Calculated properties

Within DFT (r2SCAN), tetragonal MnNi (No. 141) is found to have a heat of formation of -0.21 eV/atom. orthorhombic Mo3Ni11C2 (No. 65) was studied in DFT (r2SCAN), where its heat of formation equals 0.18 eV/atom. Within DFT (r2SCAN), AuSbTe (P213) is found to have a heat of formation of -0.06 eV/atom. monoclinic Sc15Ru8OsPt7Si (No. 8) was studied in DFT-PBEsol, where its heat of formation equals -0.87 eV/atom. trigonal RbY21Co14Si14Cl14 (No. 147) was studied in r²SCAN+rVV10, where its heat of formation equals -1.25 eV/atom. triclinic Mg20Sb13 (No. 2) was studied in r²SCAN+rVV10, where its heat of formation equals -0.38 eV/atom. Within DFT (r2SCAN), tetragonal CaB2C2 (No. 140) is found to have a heat of formation of -0.43 eV/atom. Within DFT (r2SCAN), tetragonal Ga2PBr3 (No. 122) is found to have a heat of formation of -0.78 eV/atom.